First-principles data

formula; symmetry; theory; result
(C6H10N2)(ClO4)2; #2; r²SCAN+rVV10; "number of electrons in occupied 2p states per C atom 2.8; VBM-referenced center of mass of the occupied C 2p partial DOS -4.01 eV; number of electrons in occupied 1s states per H atom 0.5; VBM-referenced center of mass of the occupied H 1s partial DOS -6.33 eV; number of electrons in occupied 2p states per O atom 4.7; VBM-referenced center of mass of the occupied O 2p partial DOS -2.95 eV"
NiP2Ti; #62; r2SCAN meta-GGA; "NN Ni–P separation 2.27 Å; NN Ti–P separation 2.46 Å"
MoMnGaC; P-6m2; r2SCAN meta-GGA; "elastic constant C11 265 GPa; elastic constant C12 56.0 GPa; elastic constant C13 110 GPa; elastic constant C33 262 GPa; elastic constant C44 114 GPa"
Ca4SbAsO; I4mm; r2SCAN meta-GGA; "DOS effective mass md* of the conduction band 0.36 m_0; effective density of states in the conduction band at 300 K 5.4e+18 per cm³; ΔE to next CB 0.44 eV; hole mass 0.45 m_0; density of states effective mass of holes 0.99 m_0; effective density of states for holes at T = 300 K 2.5e+19 per cm³"
C21H16Cl2O; C2/c; r²SCAN+rVV10; ΔHf -0.06 eV atom⁻¹
Ca3Pd4Sr3; #38; r2SCAN meta-GGA; bulk modulus B0 39 GPa
La2Pd4InGa3; P-4m2; r2SCAN meta-GGA; "average net Bader charge per La atom 1.62 e; average net Bader charge per Pd atom -0.96 e; average net Bader charge per In atom 0.20 e; average net Bader charge per Ga atom 0.13 e"
Ir2MgW; #123; r2SCAN meta-GGA; "mean Mg Bader volume 5.0 Å^3; mean W Bader volume 12.6 Å^3; mean Ir Bader volume 21.1 Å^3"